First-principles data

At the DFT (PBEsol) level, WCu(110) surface in P4/mmm (3.7 Å thin film) (remark: doubtful: it includes the strain energy of another functional's geometry) shows a surface energy of 2.50 J/m^2. At the PET-MAD-S 1.6 (machine-learned potential) level, Ti2Nb2C3N in I4/mmm shows an isotropic shear modulus μ (Hill approximation) of 179.2 GPa, a Young's modulus E in the Hill approximation of 435.7 GPa, a maximum phonon frequency at Γ (simulation cell) of 680.9 1/cm, a TiNbN2–TiNbC2 mixing energy (P4/mmm endmembers as reference) of -35.15 meV per atom, a Poisson's ratio from the Hill-averaged bulk and shear moduli of 0.215 and a polycrystalline longitudinal elastic wave velocity vl of 8.745 km s⁻¹. When SnO2 (P42/mnm) is measured, the ionisation energy is 7.9 eV (valence band maximum relative to vacuum). According to DFT (r2SCAN), the (0001) surface of SnO2 in P3121 (6.4 Å film) has a VBM depth below vacuum of 8.10 eV. According to DFT (PBEsol), chalcopyrite MgSiP2(110) surface (16.2 Å thin film) has a VBM depth below vacuum of 5.47 eV. According to DFT (r2SCAN), Be6P2BiAs in Fmm2 has a cell volume per atom of 15.1 Å³ per atom. At the DFT (PBEsol) level, MgIn2SnN4 in Pm shows a cell volume per atom of 14.8 Å³ per atom. At the DFT-LDA level, the (11-20) surface of TiClF in P63/mmc (4.0 Å film) shows a ⟨dNN⟩ of 2.081 Å, a film thickness measured between the outermost atomic centers of 3.199 Å and a shortest interatomic contact of 1.937 Å. At the DFT (PBEsol) level, the (100) surface of SrYCoO4 in I4mm (3.7 Å film) shows an E_vac − E_CBM of 2.97 eV. According to DFT (PBEsol), SrCu2Sb2(100) surface in P4/nmm (4.5 Å thin film) has a surface energy of 0.64 J/m^2. According to DFT (r2SCAN), rock-salt PbTe(001) surface in Fm-3m (9.6 Å thin film) (remark: doubtful: it includes the strain energy of another functional's geometry) has a surface energy of 0.25 J/m^2. At the SevenNet-l3i5 (machine-learned potential) level, a sulfur-on-selenium substitution (S_Se) in pyrite-type PdSe2 (site fraction 1/16) shows an energy of substitution of 0.17 eV. At the DFT (r2SCAN) level, a neutral gallium vacancy defect (Vac_Ga) (site 3 of 4) in a sheet of In2Ga4SeS5 (36 atoms per supercell) shows a workfunction of 5.99 eV. According to HSE03, LiCaN in Pnma has a calculated largest spacing between adjacent energy levels near the Fermi level of 2.175 eV and a calculated electronic gap between occupied and empty levels of 2.175 eV. According to HSE06@PBE, CaCdF4(11-20) surface in R-3m (3.8 Å thin film) has an E_vac − E_CBM of 2.67 eV. At the DFT (PBEsol) level, ordered Zn0.5Cd0.25Hg0.25Se in P-42m shows a CBM effective mass of 0.05 mₑ. According to PBE0, a copper-on-beryllium substitution (Cu_Be) in BeZnO2 in P3m1 (site fraction 1/9) (remark: doubtful) has a calculated largest spacing between adjacent energy levels near the Fermi level of 3.294 eV. At the DFT (PBEsol) level, CoPd in R-3m shows an a-axis length of 2.639 Å, a c-axis lattice parameter of 12.67 Å, a crystallographic density Dx of 10.78 g/cm³, a ⟨dNN⟩ of 2.604 Å and a shortest interatomic contact of 2.604 Å. According to DFT (PBE), rock-salt MgSe(110) surface in Fm-3m (5.8 Å thin film) has an E_vac − E_CBM of 4.44 eV. According to DFT (PBEsol), Co6Pd(100) surface in C2/m (3.9 Å thin film) has a ⟨dNN⟩ of 2.325 Å, a film thickness measured between the outermost atomic centers of 3.052 Å and a shortest interatomic contact of 2.278 Å. According to PET-MAD-S 1.6 (machine-learned potential), a 2D slab of Ge2PbC3 in P3m1 (thickness 1 layer) (remark: doubtful: it includes the strain energy of another functional's geometry) has a heat of formation of 0.98 eV per atom. At the DFT (PBEsol) level, Hg5S4Se in I-4m2 shows a cell volume per atom of 26.1 Å³ per atom. According to DFT (r2SCAN), Ga substituting for Sn in a sheet of HfSnMoS6 (1 in 4) has a calculated electronic gap between occupied and empty levels of 0.178 eV. At the DFT (PBE) level, Nb2CN in C2/m shows a cell volume per atom of 11.1 Å³ per atom. At the DFT (PBE) level, SnHfGe2 in R3m shows an a-axis length of 4.345 Å and a c-axis lattice parameter of 21.65 Å. At the DFT (PBEsol) level, a neutral Sn vacancy (site 2 of 4) in SnSi2 in P3m1 (36-atom cell, Sn-rich) shows an E_form of 2.11 eV. At the DFT (PBE) level, a 2D slab of CoSBr in Pmmn (4-layer) shows an electronic density of states near the Fermi level (within about 0.2 eV) of 0.295 states/eV per atom. According to DFT-LDA, a sheet of MoReS4 in C2/m (2 layers) has a workfunction of 4.69 eV. According to DFT (PBEsol), neutral carbon on the aluminum site (C_Al) (next to 6 Al and 6 Ti) in TiNbAlC in P-6m2 (32-atom supercell at +0.5% (0001) epitaxial strain) has an average outward relaxation of the first-neighbor shell around the defect of -0.031 Å and a greatest distance moved by any host atom of 0.127 Å. At the rSCAN level, wurtzite BP(10-10) surface (16.5 Å thin film) shows an E_vac − E_CBM of 4.51 eV. At the r²SCAN+D3(BJ) level, beta-Ag2Te(001) surface in P21/c (11.6 Å thin film) shows an E_vac − E_CBM of 4.16 eV. According to DFT (PBEsol), a neutral hydrogen interstitial (H_i) in TaN in P-3m1 (36 atoms per supercell) has an electronic density of states near the Fermi level (within about 0.4 eV) of 0.258 states/eV per atom. According to DFT (PBEsol), a neutral hydrogen interstitial (H_i) in Cu (27 atoms per supercell, pure elements as reference) has an E_form of 0.32 eV.